First-principles data

We ran transition-state theory on optB88-vdW//r2SCAN+rVV10 on the reaction RuO4 → RuO4* (with its Ru=O added across a bond of the surface's Si, which opens) on amorphous Si<sub>3</sub>N<sub>4</sub> bearing 4.3 fluorine atoms and 4.3 NH groups per square nanometer (cell footprint 1.16 nm², gas pressure set to 10 Pa) (remark: r2SCAN+rVV10 missed its lab check on sticking probabilities; its edge-sharing tetrahedra may be unusually reactive; one patch of a glass that a learned potential made; the slab has a lower form; with estimated vibrations) and found that its log10 of the rate constant of the reaction from the adsorbed state in s⁻¹ (250 °C) is 1.0.

We ran transition-state theory on optB88-vdW//r2SCAN+rVV10 on the reaction [C2H5O]* + HfCl4 → Cl* + [C2H5O]HfCl3 at a full inhibitor layer of ethanol (bound by EtOH → C2H5O* + ½ H2; 5.7 per nm²) on clean Ru(0001) (cell footprint 1.57 nm², gas pressure set to 10 Pa) (remark: not checked against measurements; a lower path may exist; from a constrained structure, not a true saddle; the top may be a constrained point on the way into the layer; with estimated vibrations) and found that its log10 of the rate constant of the reaction from the adsorbed state in s⁻¹ (250 °C) is 10.7.